{"formula": "SrGaH5", "sg": "Pnma", "xc": "r²SCAN", "Ga quadrupolar coupling constant CQ (absolute value) [MHz]": 4.02, "position of the highest-frequency peak in the gallium NQR spectrum [MHz]": 2.06}
{"formula": "CaGaMg", "sg": "#59", "xc": "r²SCAN", "Mg quadrupolar coupling constant CQ (absolute value) [MHz]": 3.34, "position of the highest-frequency peak in the magnesium NQR spectrum [MHz]": 0.919, "main component Vzz of the EFG tensor at Ga [×10²¹ V/m²]": 4.79, "Ga quadrupolar asymmetry parameter ηQ": 0.56, "Ga quadrupolar coupling constant CQ (absolute value) [MHz]": 19.8, "position of the highest-frequency peak in the gallium NQR spectrum [MHz]": 10.4}
{"formula": "LuScO3", "sg": "P63/mmc", "xc": "r²SCAN", "Sc quadrupolar coupling constant CQ (absolute value) [MHz]": 24.5, "position of the highest-frequency peak in the scandium NQR spectrum [MHz]": 5.26}
{"formula": "ordered Ba₀.₅Sr₃.₅MnTi₃O₁₂", "sg": "#38", "xc": "r2SCAN+U", "Mn quadrupolar coupling constant CQ (absolute value) [MHz]": 29.8, "position of the highest-frequency peak in the manganese NQR spectrum [MHz]": 8.94}